Calculated properties

1. orthorhombic AlScO3 (Pmn21): PBEsol static dielectric constant κ 8.2
2. tetragonal TiZnN2 (I-42d), using the ZnHfN2 cell parameters: r2SCAN calculated band gap 1.92 eV
3. trigonal IrPbAgH6 (P3m1): LDA (remark: doubtful) electron band mass 0.66 m_e
4. tetragonal AuTa (P4/mmm): WC ΔHf -0.05 eV atom⁻¹
5. rhombohedral In4Ag2Ni (R-3m): r2SCAN lowest zone-center optical phonon frequency (negative if imaginary) 61.00 cm^-1
6. rhombohedral ZnCd4STe4 (R3m), (11-20) biaxial strain, ε = -0.5%: Stillinger-Weber (force field) (remark: without LO-TO splitting) highest Γ-point phonon frequency 338 cm^-1
7. pyrite-type SnO2, under uniaxial strain of +1% in the [111] direction: PBEsol+D3 calculated minimum direct band gap 0.481 eV; vs measured: unstrained SnO2 (rutile, P42/mnm): band gap 3.54 eV (298 K, direct)
8. MgGeO3 ilmenite, +3% biaxial strain parallel to (10-10), zero out-of-plane strain: r2SCAN lowest zone-center optical phonon frequency (negative if imaginary) 184.8 cm^-1